Calculated properties

DFT (r2SCAN) run on K₃H₂F [#164] finished: electron effective mass = 0.57 m_e
TASK run on Al₂CO [#115] finished: electron effective mass = 0.30 m_e
EV93 run on Sr₂ZnPAs [#36] (remark: doubtful) finished: electron effective mass = 0.24 m_e
r2SCAN+D3(BJ)-ATM run on CaZn3Se3Te [R3m] finished: electron effective mass = 0.16 m_e
SG4 run on MgCdZn₃Se₅ [#160] finished: electron effective mass = 0.10 m_e
hybrid DFT (HSE06) run on NaBaAlH₆ [#216] finished: electron effective mass = 0.41 m_e
DFT (r2SCAN) run on BaBe₂P₂ [#164] finished: electron effective mass = 0.36 m_e
r2SCAN+D3(BJ) run on CaZn₂Al₂Se₆ [#1] finished: electron effective mass = 0.25 m_e